DFT results

Calculations on S on C's site next to Ti on Si's site in 4H-SiC (P63mc) (4H polytype, charge +1, spin 1/2, on the quasi-cubic site of C and the quasi-cubic site of Si, about Cs symmetry, nucleus: Si with 4 C at 1.84 to 1.94 Å, 2.7 Å from the atom with the most spin, mean of 2 alike) with PBEsol on HSE06 geometries (remark: not fully relaxed; the isotropic part lacks core polarization) yield an isotropic hyperfine constant a(²⁹Si) of -27.8 MHz and a ²⁹Si anisotropic HFCC A<sub>aniso</sub> (A∥ = A<sub>iso</sub> + 2A_aniso) of -0.71 MHz.
Calculations on the reaction Al(EtCp)(CH3)2* → Al(CH3)2* + (EtCp)* on Al-terminated NiAl(100) with RPBE//rev-vdW-DF2 (remark: no saddle, as the path falls straight to the products; the top lies below the separated reactants or products) yield an apparent activation energy along the proposed path, relative to the reactant in the gas phase of -1.04 eV.